When the Mn$_{\mathrm{Bi}}$ defect in a sheet of BiSbTe$_{3}$ (on 1 of 4 sublattice sites) is calculated with PBEsol, the a-axis length is 4.235 Å, the lattice parameter b is 7.325 Å, the thickness d from the bottommost to the topmost atom is 7.488 Å, the ⟨d$_{NN}$⟩ (dopant site, 6-fold coordination) is 2.784 Å and the relative change in area per atom is -2.252 %. We ran PBEsol on the orthorhombic Co$_{2}$PdNi(110) surface (space group No. 47) (film thickness 6.2 Å) and found that its surface energy σ is 2.05 J m-2. When the Hf$_{\mathrm{Zr}}^{×}$ defect in rhombohedral ordered Hf$_{0.5}$Zr$_{0.5}$N (space group No. 166) (28-atom supercell, elemental reference states) is calculated with PET-OMAD-S (machine-learned potential), the formation energy is 0.11 eV. We ran PBEsol on orthorhombic ordered Si$_{0.5}$Sn$_{0.25}$Ge$_{0.25}$ (space group No. 25) and found that its calculated HOMO-LUMO gap is 0.161 eV and its calculated maximum bandgap in the neighbourhood of the Fermi energy is 0.227 eV. We ran PBE+D3 on the (100) surface of SnSiO4 (space group Pmn21) (8.9 Å film) and found that its electron affinity χ is 5.79 eV. When a (001)-oriented slab of Mg$_{2}$ZnO$_{3}$ (approx. thickness: 9 Å, orientation: {110} (parent cubic basis)) is calculated with PBE, the electron affinity χ is 3.03 eV. We ran PBEsol on the trigonal PdNi$_{2}$(11$\bar{2}$0) surface (space group No. 164) (film thickness 3.9 Å) and found that its surface energy σ is 2.23 J m-2. We ran r²SCAN on a (100)-oriented slab of PdNiGe$_{2}$ (about 9 Å thick, orientation given in the ordered crystal's axes, with iridium in place of the outermost nickel) and found that its workfunction is 4.81 eV.